Calculated properties

orthorhombic RhTa$_5$ (Cmmm)
functional: PET-OMat-S (machine-learned potential)
lowest optical phonon at the zone centre (negative if imaginary): 91.62 cm⁻¹